MnP-type RhSi(011) slab in which one Rh atom 3.3 Å below the Si-terminated surface is replaced by Ga, indices refer to a cell with b < a < c; rev-vdW-DF2 (remark: this method missed its lab check on pure metals; a whole plane shifted sideways, so it may depend on the slab's size); substitution energy (Ga taken from gaseous GaH3 minus 3/2 H2, Rh returned to solid Rh): 0.53 eV
amorphous mixed oxide of indium, gallium and zinc in the atomic proportions 1:3:2, Ga atom (neighbours O at 1.84, 1.85 and 1.90 Å; H at 1.53 Å; nearest metal Ga at 2.83 Å; 1.53 Å from the defect) at an O vacancy holding one H (charge -1; as H on metal; the missing O was bonded to 3 Ga; nearest metals Ga at 1.6 Å, Ga at 1.8 Å, Ga at 2.1 Å, Ga at 3.4 Å and Ga at 3.6 Å); HSE06 on r²SCAN geometries (remark: such values missed their lab check; a learned potential made the glass; metals trap two of the electrons, and in HSE06 such forms are almost never as stable as charge +1); quadrupole coupling C_Q of ⁷¹Ga: -30.4 MHz; field-gradient asymmetry η: 0.70
one Cl atom on ML h-BN (freestanding, no defects), translocation transition state; HSE06-D3(BJ) on r²SCAN+rVV10 geometries (remark: bonds of the sheet break open); net spin moment: 1 μB; theoretical gap between the filled and empty levels at Γ (in a periodic sheet of 72 atoms): 2.65 eV
MgAg2Zn (space group Fm-3m); PBEsol + Boltzmann transport with electron-phonon scattering (remark: the same calculation in r2SCAN missed its lab check); phonon-limited resistivity at 295 K: 4.70 μΩ cm; electron mean free path at 295 K, as ρλ over the phonon-limited resistivity: 18.5 nm
gas-phase dissociation GeEt → Ge + C2H5; ωB97M-V//ωB97X-D3(BJ) (remark: not checked against measurements; an atom's spin-orbit lowering may be too small); bond dissociation energy at 0 K: 2.42 eV
Rh self-adatom on Rh(111) in the presence of 0.25 ML C; transition-state theory on RPBE with PBEsol's prefactor (remark: not checked against measurements; the added element's arrangement is assumed); rate per path of hopping in the easiest direction (25 °C): 9.3e-11 s⁻¹; rate per path of hopping in the easiest direction (100 °C): 3.4e-06 s⁻¹; rate per path of hopping in the easiest direction (250 °C): 0.53 s⁻¹; rate per path of hopping in the easiest direction (400 °C): 400 s⁻¹
wurtzite ZnO (space group P63mc, hexagonal), Zr substitutional on Zn, ground-state configuration in each charge state; DFT-r2SCAN (remark: not checked against measurements); lowest principal value of the elastic dipole (positive if it expands the crystal) (charge +2, Fermi level at the valence band top): 9.0 eV; middle principal value of the elastic dipole (positive if it expands the crystal) (charge +2, Fermi level at the valence band top): 14.2 eV; highest principal value of the elastic dipole (positive if it expands the crystal) (charge +2, Fermi level at the valence band top): 14.2 eV
gas-phase reaction CH3CHCHCCH → CH3CHCCCH + H; a collision-limit estimate on PBE0-D3(BJ) with Lindemann falloff (remark: not checked against measurements); log10 of an upper bound on the rate constant in s⁻¹ (300 °C, in 100 Pa of N2): -19.1
Si(100)-(2×1) with the dangling bond of every dimer atom saturated by one Cl, C atom (bonded to H and 2 N) of intact adsorbed imidazole, adsorbate coverage of 0.85 per nm²; r²SCAN on r²SCAN+rVV10 geometries (remark: a bond of the surface opens); Bader charge of C (ground state): 1.13 e
added La atom in a-Si2N2O, charge state +2, ground-state site in each structural model, averaged over models; DFT-r2SCAN (remark: a learned potential made the glass; charge or spin leaves the guest in some cells; the guest binds to a flaw of the glass in some cells); Bader charge of La: 2.10 e; net spin moment: 1 μB
the reaction SiH* → H* + Si* on Si-terminated C49-TiSi2(021) (axes a < c < b); RPBE//rev-vdW-DF2; activation barrier from the adsorbed reactant: 0.49 eV
adsorbate-free W(110), one impact of a neutral 35 eV Ar atom, at normal incidence, aiming point 0.1 Å from the highest W atom, line of incidence 0.10 Å from surface W and 1.48 Å from W at a depth of 2.1 Å, substrate at 0 K, depths relative to the highest substrate atom, positive into the substrate; r²SCAN molecular dynamics (remark: one trajectory, not a mean); gain in potential energy (at 33 fs): 4.32 eV; gain in potential energy (at 40.4 fs): 3.69 eV; gain in potential energy (at 47.6 fs): 6.99 eV; gain in potential energy (at 54.7 fs): 9.48 eV; gain in potential energy (at 99.4 fs): 12.41 eV; gain in potential energy (at 309.4 fs): 7.94 eV
H interstitial (H_i) near the interface, o-Hf0.5Zr0.5O2(100) on a-SiO2, 0.9 Å from interface 1 in a-SiO2, bonded to 1 O for q = +1 and to 1 Si for q = -1; DFT-HSE06 (remark: one site in one model; the H stays a proton, with its electrons on the stack's own atoms); net spin moment (charge state 0): 1 μB; length of the H atom's shortest bond, to O (charge state 0): 1.006 Å; intrinsic atomic orbital (IAO) charge of the H atom (charge state 0): 0.40 e; largest Hirshfeld spin of one atom, on Zr (charge state 0): 0.56 μB
elementary step Mo(cyclo[CCHCHCHCHCH])(CO)3(ads) → Mo(CO)3(ads) + cyclo[CCHCHCHCHCH](ads) on the Mo(110) surface; optB88-vdW//rev-vdW-DF2 (remark: this method puts whole depositions too far uphill); reaction energy (each species adsorbed separately): -0.28 eV
one Ni atom on free-standing graphene with a single C vacancy, at 6% biaxial tension; r²SCAN+rVV10 (remark: this method missed its lab check; the saddle is unconfirmed); energy relative to the free atom (at the transition state for passing through): -6.67 eV; energy relative to bulk Ni (at the transition state for passing through): -1.82 eV; energy relative to an adatom on the pristine sheet (at the transition state for passing through): -4.77 eV
amorphous HfO2 with 6.7 OH per 100 Å² of surface, trimethylgallium adsorbed, 1.19 nm² of surface per supercell; r²SCAN+rVV10 (remark: not checked against measurements; one patch of a glass that a learned potential made); molecular adsorption energy (negative if bound): -1.16 eV